First-principles data

When BeGa2Se4(101) (I-4) is calculated with r2SCAN+rVV10 (remark: may be polar), the γ_surf is 0.64 J/m2.
We ran r2SCAN+rVV10 on Cs3Sr2Ta3O10(001) (P2_1/m) and found that its γ_surf is 0.09 J/m2.
When K3NaSn2Se(211) (Fd-3m) is calculated with r2SCAN+rVV10 (remark: perhaps lowered by a distortion), the γ_surf is 0.41 J/m2.
When Mg5PtV12O36(100) (P-1) is calculated with r2SCAN, the γ_surf is 0.75 J/m2.